Calculated properties

We ran r2SCAN+rVV10 on monoclinic CsRbSnTeSe2 (C2/m, #12) and found that its principal EFG component Vzz at the Cs site is 6.03 ×10²¹ V/m², its Cs quadrupolar asymmetry parameter ηQ is 0.45, its unsigned quadrupole coupling constant (QCC) of Cs is 0.500 MHz, its highest Cs NQR frequency is 0.105 MHz, its principal EFG component Vzz at the Rb site is -1.62 ×10²¹ V/m² and its Rb quadrupolar asymmetry parameter ηQ is 0.82.
We ran r2SCAN+U+rVV10 on triclinic CsNaFe2Br8 (P-1, #2) and found that its principal EFG component Vzz at the Cs site is 6.85 ×10²¹ V/m², its Cs quadrupolar asymmetry parameter ηQ is 0.73, its unsigned quadrupole coupling constant (QCC) of Cs is 0.569 MHz, its highest Cs NQR frequency is 0.115 MHz, its principal EFG component Vzz at the Na site is -0.26 ×10²¹ V/m² and its Na quadrupolar asymmetry parameter ηQ is 0.11.
We ran r2SCAN+rVV10 on ScSe (Cmcm) and found that its principal EFG component Vzz at the Sc site is 2.44 ×10²¹ V/m², its Sc quadrupolar asymmetry parameter ηQ is 0.02, its unsigned quadrupole coupling constant (QCC) of Sc is 13.0 MHz, its highest Sc NQR frequency is 2.78 MHz, its principal EFG component Vzz at the Se site is 4.48 ×10²¹ V/m² and its Se quadrupolar asymmetry parameter ηQ is 0.27.
When orthorhombic MnRhZn4 (Immm, #71) is calculated with DFT-r2SCAN, the principal EFG component Vzz at the Mn site is -7.80 ×10²¹ V/m², the Mn quadrupolar asymmetry parameter ηQ is 0.45, the unsigned quadrupole coupling constant (QCC) of Mn is 62.2 MHz, the highest Mn NQR frequency is 18.0 MHz, the principal EFG component Vzz at the Rh site is -3.58 ×10²¹ V/m² and the Rh quadrupolar asymmetry parameter ηQ is 0.83.